First-principles data

DFT (r2SCAN) run on LaZnSi(11-20) (space group P-6m2, hexagonal), 23.0 Å film finished: work function = 3.40 eV
rSCAN run on Al2BP2As (space group I-4m2, tetragonal) finished: mean electron effective mass = 0.34 m_e
DFT-PBEsol run on Sc6O5(010) (space group C2/m, monoclinic), 9.4 Å film finished: surface energy = 1.80 J/m2
optB88-vdW run on GeO2 (germanium dioxide) (space group I4/m, tetragonal), vanadium-on-Ge substitution, 25% V finished: net spin moment of the cell = 1 μB, largest spin moment on one atom = 0.936 μB
PET-MAD-S 1.6 (machine-learned potential) run on Mg2CdHg2Te5 (space group C222, orthorhombic) finished: formation energy = -0.63 eV/atom
TM run on Ag4Cu3(110) (space group C2/m, monoclinic), 10.9 Å film finished: work function = 4.33 eV
HSEsol run on ZrTa4C5 (space group I4/mmm), Ti substituting for Ta (site 2 of 2), 1 in 20 finished: density of states within about 0.4 eV of the Fermi level = 0.246 states/eV per atom
DFT (r2SCAN) run on Rb2TiBr2Cl4 (space group I4/mmm, tetragonal) finished: formation energy = -2.02 eV/atom
MS-B86bl run on AlB2-type vanadium diboride, Mo-on-vanadium substitution (Mo(V)), 1 in 8 finished: density of states within about 0.4 eV of the Fermi level = 0.373 states/eV per atom
SevenNet-l3i5 (machine-learned potential) run on Ag5Cu3 (space group P4/mmm, tetragonal), Pb-on-Ag substitution (PbAg) (site 2 of 3), 1 in 20 finished: substitution energy = 0.48 eV
PET-OMat-S (machine-learned potential) run on TiMnIrGe (space group F-43m, cubic) finished: longitudinal speed of sound in a polycrystal = 5.566 km/s, transverse speed of sound in a polycrystal = 3.048 km/s, elastic Debye temperature = 424.4 K
hybrid DFT (HSE06) run on In5AlN3As3 (space group P31m, trigonal) finished: calculated band gap = 0.00 eV
HSE06+D3 run on Mg2SeI2 (space group R-3m) finished: mean electron effective mass = 0.42 m_e
DFT-PBEsol run on InBiO4 (space group Cmmm) finished: lowest optical phonon at the zone centre (negative if imaginary) = 58.14 cm⁻¹
hybrid DFT (HSE06) run on La6CSb2 (space group Fm-3m), (111) surface, 11.5 Å film finished: work function = 2.85 eV
DFT-PBEsol run on GeSi5(001) (space group P2/c, monoclinic), 12.3 Å film, hydrogen-capped (remark: doubtful: the cells may differ in a second way, such as a distortion that only some of them made, so their differences needn't come from the stated change) finished: electron affinity = 3.94 eV